According to r²SCAN+rVV10, phosphonium bromide(201) surface (P4/nmm, No. 129) has a surface energy σ of 0.3 J/m².
At the GGA-PBEsol level, Cu₂In₃Sn(001) surface (Fmm2, No. 42) shows a surface energy σ of 0.7 J/m².